First-principles data

monoclinic Rb₄WS₅ (space group P2₁, monoclinic), start: HSE06 by G0W0 from HSE06 → min. E_g^dir (G0W0, HSE06 start) 2.56 eV, minimum direct gap minus fundamental gap (G0W0 on HSE06) 0.08 eV
monoclinic NaYbScS₃ (space group C2/m, monoclinic), start: HSE06 by G0W0 from HSE06 → min. E_g^dir (G0W0, HSE06 start) 0.39 eV, minimum direct gap minus fundamental gap (G0W0 on HSE06) 0.02 eV
orthorhombic K₂TlBi₂F₁₀ (space group Pmmm, orthorhombic), start: HSE06 by G0W0 from HSE06 → min. E_g^dir (G0W0, HSE06 start) 5.21 eV, minimum direct gap minus fundamental gap (G0W0 on HSE06) 0.52 eV
triclinic diboron trisulfide (B₂S₃) (space group P1, triclinic), start: HSE06 by G0W0 from HSE06 → min. E_g^dir (G0W0, HSE06 start) 5.57 eV, minimum direct gap minus fundamental gap (G0W0 on HSE06) 0.00 eV